DFT results

Formula	Case	Functional	Remark	Distance from the Ar atom to its nearest neighbour, Pb (charge +2) [Å]	Distance from the Ar atom to its nearest neighbour, O (charge 0) [Å]	Distance from the Ar atom to its nearest neighbour, O (charge -2) [Å]
orthorhombic PbZrO₃	interstitial Ar	DD-RSH-CAM	this charge state isn't settled	2.84	2.53	2.47